First-principles data

At the DFT-HSE06 level, Mn at the B position in cubic BN (charge +1, spin 1/2, about D2d symmetry, nucleus: B with 4 N at 1.55 to 1.57 Å, 4.44 Å from the atom with the most spin, mean of 4 alike) (remark: in a test radical the isotropic part was over 25% off the all-electron value) shows an isotropic ¹¹B hyperfine coupling a of 0.35 MHz and an axial ¹¹B hyperfine coupling b (A∥ = a + 2b) of 0.28 MHz.